Calculated properties

| Formula | Symmetry | System | Theory | Calculated energy band gap [eV] |
|---|---|---|---|---|
| Ni2CuAl4 | #38 | (010)-oriented surface, 6.9 Å thick layer | r2SCAN+rVV10 | 0.00 |
| PtCu2 | P-3m1 | (11-20) surface, 6.7 Å film | HSE06 | 0.00 |